DFT results

## MgRh4Ti3 (R-3m)
r2SCAN results
electrons per atom (filled shells, Ti 3d): 2.8
band centre from the Fermi level (filled shells, Ti 3d): -3.01 eV
electrons per atom (filled shells, Rh 4d): 8.4
band centre from the Fermi level (filled shells, Rh 4d): -3.51 eV